Simulation summary

* ZrCl4/Si(100)-p(2×2), clean surface with buckled dimers, coverage 0.85 × 10¹⁴ cm⁻², molecular state: RPA+rSE@PBEsol//r²SCAN+rVV10 (remark: not checked against measurements; partly dissociated, with a bond stretched by over 18%; at best metastable, as a reacted form is lower in r2SCAN+rVV10) adsorption energy (negative if bound) -1.79 eV
* C2F4 on α-cristobalite SiO2(101) with 4.9 single silanols per nm², coverage 0.61 × 10¹⁴ cm⁻², molecular state: HSE06-D3//r²SCAN+rVV10 (remark: the same calculation in r2SCAN+rVV10 missed its lab check; at best metastable, as a reacted form is lower in r2SCAN+rVV10) adsorption energy (negative if bound) -0.26 eV
* pyridine adsorbed on fluorinated monoclinic HfO2(001), with 7.6 bridging F per nm², coverage 0.95 × 10¹⁴ cm⁻², molecular state: r²SCAN+rVV10 (remark: not checked against measurements; one of several forms of this termination; the surface is metastable, as it has a lower form) adsorption energy (negative if bound) -1.62 eV
* butane adsorbed on hydroxylated α-Al2O3(0001), with 15.3 bridging OH per nm², coverage 0.73 × 10¹⁴ cm⁻², molecular state: ωB97M-V//r²SCAN+rVV10 (remark: not checked against measurements) adsorption energy (negative if bound) -0.46 eV
* Zn(C2H5)2 adsorbed on Ir(111) precovered with 15.5 Zn per nm², 1.03 nm² cell: r²SCAN+rVV10//rev-vdW-DF2 (remark: the same calculation in rev-vdW-DF2 missed its lab check on clean surfaces) adsorption energy E_ads (negative = bound) -0.72 eV
* PhEt adsorbed on Ru(10-15), PhEt: ethylbenzene: rev-vdW-DF2 (remark: this method missed its lab check) adsorption energy E_ads (negative = bound) -2.70 eV, ΔE_form (ref. CH4(g) and H2(g)) 4.80 eV
* CH4 adsorbed on the clean β-Si3N4(0001) surface, coverage 0.67 × 10¹⁴ cm⁻², molecular state: RPBE-D3//r²SCAN+rVV10 (remark: not checked against measurements; the surface is metastable, as it has a lower form; at best metastable, as a reacted form is lower in r2SCAN+rVV10) adsorption energy (negative if bound) -0.25 eV
* Ta(NtBu)(NEt2)3 adsorbed on bare Mo(110), coverage 0.65 × 10¹⁴ cm⁻², molecular state: vdW-DF2 (remark: the same calculation in r2SCAN+rVV10 missed its lab check) adsorption energy (negative if bound) -0.92 eV
* ZnMe2 adsorbed on amorphous InGaZnO4 with 6.9 OH per nm², coverage 0.86 × 10¹⁴ cm⁻², molecular state: r²SCAN+rVV10 (remark: not checked against measurements; one small patch, and a learned potential made the glass; the surface is metastable, as it has a lower form) adsorption energy (negative if bound) -1.02 eV
* CpH* on Ti5Si3(0001) (Si/Ti termination): r²SCAN+rVV10//rev-vdW-DF2 (remark: the same calculation in rev-vdW-DF2 missed its lab check; run without spin, with rev-vdW-DF2's change with spin added; the program warned about an electronic state) adsorption energy E_ads (negative = bound) -2.37 eV, ΔE_form (ref. CH4(g) and H2(g)) 4.39 eV
* Al(tBu)3 adsorbed on bare Cu(111), coverage 0.67 × 10¹⁴ cm⁻², molecular state: r²SCAN+rVV10 (remark: this method missed its lab check) adsorption energy (negative if bound) -1.18 eV